DFT results

At the r2SCAN+rVV10 level, polar Pca2₁ Hf₀.₅Zr₀.₅O₂ with cation-site fractions of 6.25% Al and 6.25% Ta ((001) thin film, in-plane biaxial strain -2%, one Hf₁₄Zr₁₄Al₂Ta₂O₆₄ quasirandom supercell, homogeneous ferroelectric switching along the Pbcm path in which O²⁻ penetrates the cation planes) shows a mean displacement of the anion sublattice relative to the cation sublattice of 0.720 Å and an effective charge per anion over the polarization reversal path of -1.97 e.
According to PBE0-D3(BJ)/SMD//B3LYP-D4, the aqueous cleavage of the Si-O bond of Si(OSiH3)3-OH (a cluster model of SiO2) by water (helped by ethylenediamine) (3 further explicit waters, etchant at 1 mol/L, associative path) (remark: this method missed its lab check; the change with temperature is unreliable) has a per-bond log10 TST rate (rate in s⁻¹) for 1 M etchant at T = 80 °C of 3.0.
According to HSE06, an O atom (bonded to 2 Si at 1.57 to 1.59 Å with an angle of 161°; 2.3 Å from the defect's centre; 0.2 Å into the amorphous HfO2 from the SiO2/HfO2 interface nearest the channel's lower face) at interstitial H (charge -1; 0.3 Å into the amorphous HfO2 from the SiO2/HfO2 interface nearest the channel's lower face) in a stack of HfO₂/SiO₂/(110) Si heterostructure (remark: one small model of the interface) has a net charge on O from ground-state IAO population analysis of -0.92 e.
At the rev-vdW-DF2 level, the reaction Al(CH3)3I* + Cu* → Al(CH3)2I* + Cu(CH3)* on Al/Cu-terminated θ-CuAl2(101) (remark: this method puts whole depositions too far uphill; an adsorbate has partly split) shows a reaction energy E_rxn, non-interacting separate adsorbates of -0.29 eV.
At the ωB97M-V//ωB97X-D3(BJ) level, the gas-phase dissociative ionization e⁻ + PdCl2(cod) → PdCl2 + cod⁺ + 2 e⁻ (cod: 1,5-cyclooctadiene) (remark: not checked against measurements) shows an Eth (thermochemical, 0 K) of 11.19 eV.
At the r2SCAN-D4//ωB97X-D3(BJ) level, the gas-phase ion-pair formation e⁻ + MnCp(CO)(PF3) → MnCp(PF3)⁻ + CO⁺ + e⁻ (remark: not checked against measurements; a ground state's spin is unsure) shows an Eth (thermochemical, 0 K) of 14.41 eV.
At the LAK on r2SCAN geometries level, an O atom (neighbours Zn at 1.97 Å (which has 4 O), In at 2.10 Å (6 O), In at 2.19 Å (4 O), In at 2.42 Å (7 O); 3.58 Å from the defect) at an O vacancy (charge 0; the missing O was bonded to 3 In and 1 Ga; nearest metals In at 1.9 Å, In at 2.1 Å, In at 2.3 Å, Ga at 2.9 Å and Zn at 3.3 Å) in a-InGaZnO (In:Ga:Zn = 3:1:2) (remark: such values missed their lab check; a learned potential made the glass) shows an electric quadrupole coupling constant C_Q of the O-17 nucleus of 2.13 MHz and an asymmetry ηQ of the quadrupole coupling tensor of 0.51.
At the r2SCAN+rVV10 level, a Cl atom (bonded to 3 W of the surface) of the adsorbed product of the step SiCl4 → SiCl3* + Cl* on clean W(110) (θ = 0.88 nm⁻²) (remark: the product may have lower forms) shows a shortest Cl–W bond length to the surface of 2.49 Å, a distance from Cl to the farthest surface W atom bonded to it of 2.58 Å and a height along the surface normal, measured from the adsorbate-free slab's topmost heavy atom of 1.9 Å.
According to r2SCAN, an O atom (bonded to 4 In; to 3 In without the defect; 2.96 Å from the defect) at an O vacancy (charge 0; the missing O was bonded to 2 In and 2 Zn; nearest metals In at 1.6 Å, In at 1.8 Å, Zn at 2.3 Å, Zn at 2.5 Å and Zn at 3.2 Å) in amorphous In-Ga-Zn oxide (In:Ga:Zn = 3:1:1) (remark: not checked against measurements; a learned potential made the glass; includes a lasting rearrangement of the glass; with the core hole its sign may differ) has an initial-state O 1s core-level binding energy shift relative to the O average in the defect-free film of 0.52 eV and an O 1s binding energy shift in the initial-state approximation, relative to the same atom without the defect of 0.21 eV.
At the harmonic transition-state theory on r2SCAN+rVV10//rev-vdW-DF2 level, the reaction SiH3N(CH3)2* → N(CH3)2* + SiH3* on Ru/Si-terminated CsCl-type RuSi(110) precovered with 12.3 O per nm² (simulation cell of 0.97 nm² in the surface plane) (remark: the same calculation in rev-vdW-DF2 missed its lab check on clean surfaces' barriers; the surface itself rearranges; the layer rearranges into a lower form than its reference; an adsorbed state may be short-lived; it may split as it lands; counts from the reactant's rearranged layer; the top may be too high, as its layer is in a higher form than the reactant's; the search may have missed a lower arrangement of the layer; may include a further rebuilding of the surface; may be too fast, as any rise to the separated fragments isn't counted) shows a log10 of the forward rate constant in s⁻¹ at 200 °C of -14.4, a log10 of the forward rate constant in s⁻¹ at 300 °C of -10.2 and a log10 of the forward rate constant in s⁻¹ at 400 °C of -7.2.
At the HSE06 on r2SCAN geometries level, an O atom (bonded to 1 Ga and 2 Zn; 2.92 Å from the defect) at an O vacancy holding two H (charge 0; as two H on metals; the missing O was bonded to 1 Ga and 2 Zn; nearest metals Ga at 1.8 Å, Zn at 2.0 Å, Zn at 2.1 Å, Zn at 2.8 Å and Zn at 3.7 Å) in a-GaZnO (Ga:Zn = 1:1) (remark: such values missed their lab check; a learned potential made the glass) shows an electric quadrupole coupling constant C_Q of the O-17 nucleus of 3.79 MHz.
At the PBE0-D3(BJ) on r2SCAN+rVV10 geometries level, the reaction Si-O + H2S → Si-SH + H-O of one molecule with one Si-O bond in phosphosilicate glass with one P to eight Si (modelled as Si32P4O74) (at one 1.62 Å bond picked as typical, with the attacked Si bonded to 4 O, and the leaving O to 2 Si at an angle of 148° to the bond) (remark: not checked against measurements; the glass is a bond-switching model) shows a reactant complex energy with respect to the isolated molecule and the empty glass of 0.76 eV.